Computed values

- BiCuO2 [P2_1/m], (001) plane strained biaxially by -2.25%, remaining dimensions unchanged: DFT (LDA) calculated E_gap 0.76 eV